r2SCAN+rVV10 predicts that the Sb3Se4 (20-1) surface in C2/m (terminated by Se over Sb, Se and Sb) has a mean in-plane tensile surface stress of 0.3 N/m.

r²SCAN predicts that the SrHfPt (001) surface in P4/nmm (terminated by Sr over Pt) has a mean in-plane tensile surface stress of 1.2 N/m.

r2SCAN+rVV10 gives the (011) surface of La4C2Br5 in Immm (ending in half a plane of Br over Br and La) a mean in-plane tensile surface stress of 0.2 N/m.

r2SCAN+rVV10 predicts that the Ca4MgSe5 (10-17) surface in R-3m (terminated by half a layer of Se over Ca, Se, Ca, Se and Mg) has a mean in-plane tensile surface stress of 0.7 N/m.

r²SCAN gives the Ba2LaB18 (113) surface in P4/mmm (terminated by 9 B over Ba2La) a mean in-plane tensile surface stress of 0.5 N/m.

r2SCAN+U predicts that the CaTi2O4 (130) surface in Cmcm (terminated by CaO over 2 O) has a mean in-plane tensile surface stress of 2.1 N/m.

r²SCAN gives the (021) surface of Pt3Cd in Cmmm (ending in Pt3Cd over Pt3Cd) a mean in-plane tensile surface stress of 4.3 N/m.

r²SCAN predicts that the (001) surface of Ca3Ag3Al in C2/m (ending in CaAg over Ca) has a mean in-plane tensile surface stress of 0.2 N/m.

r²SCAN gives the Mg4VN4 (010) surface in P-1 (terminated by Mg over Mg and 2 N) a mean in-plane tensile surface stress of 1.6 N/m.

r²SCAN predicts that the LaNi2Sn2 (001) surface in I4/mmm (terminated by half a layer of La over Sn) has a mean in-plane tensile surface stress of 0.1 N/m.

r²SCAN gives the Hf2NbSi2 (100) surface in P4/mbm (terminated by half a layer of Nb over Si) a mean in-plane tensile surface stress of 1.7 N/m.

r²SCAN gives the Zr8Sn (100) surface in I4/mmm (terminated by half a layer of Zr2Sn over 3 Zr) a mean in-plane tensile surface stress of 2.1 N/m.

r²SCAN gives the Hf2AlN (10-11) surface in R-3m (terminated by half a layer of Al over Hf) a mean in-plane tensile surface stress of 1.7 N/m.

r²SCAN predicts that the Ni2CuAl3 (100) surface in P4/mmm (terminated by half a layer of Al over Ni2Cu) has a mean in-plane tensile surface stress of 2.8 N/m.

r²SCAN predicts that the ScAu4 (110) surface in I4/m (terminated by Au over Au and Sc) has a mean in-plane tensile surface stress of 1.7 N/m.

r²SCAN gives the Mn3Sn2 (100) surface in Pnma (terminated by Sn over MnSn) a mean in-plane tensile surface stress of 0.8 N/m.

r²SCAN predicts that the Sc7P3 (10-10) surface in P63mc (terminated by Sc over 2 Sc) has a mean in-plane tensile surface stress of -0.1 N/m.

r²SCAN gives the CaPdIn2 (100) surface in Cmcm (terminated by CaPdIn2 over CaPdIn2) a mean in-plane tensile surface stress of 0.8 N/m.

r2SCAN+U+rVV10 predicts that the CsNiBr3 (10-10) surface in P63/mmc (terminated by Cs over Br) has a mean in-plane tensile surface stress of 0.0 N/m.

r²SCAN gives the (0001) surface of SmCuSi in P63/mmc (ending in half a plane of Sm over CuSi) a mean in-plane tensile surface stress of 0.2 N/m.

r²SCAN predicts that the TaPd (101) surface in P4/nmm (terminated by Ta over Pd) has a mean in-plane tensile surface stress of 2.0 N/m.

r²SCAN gives the Y2Au2In (110) surface in P4/mbm (terminated by half a layer of In over Y) a mean in-plane tensile surface stress of 0.5 N/m.

r²SCAN predicts that the PuCoAl (010) surface in Amm2 (terminated by Pu over Co) has a mean in-plane tensile surface stress of 0.9 N/m.

r²SCAN predicts that the NaBeAs (11-24) surface in P63/mmc (terminated by NaBeAs over NaBeAs) has a mean in-plane tensile surface stress of 0.2 N/m.